Computed values

Formula; Case; Method; Remark; Share of the conduction band edge on Ti [%]; Spin splitting of the conduction band edge (minority minus majority) [eV]
GaAs (space group F-43m) doped with 6.9×10²⁰ cm⁻³ Ti occupying 3.12% of the Ga sublattice; periodic dopant array, charge state q = 0, cell fixed to the undoped r2SCAN lattice, local symmetry -42m, no SOC; r2SCAN meta-GGA; "not checked against measurements; another form is close in energy, and other methods may prefer it"; 0.1; 0.003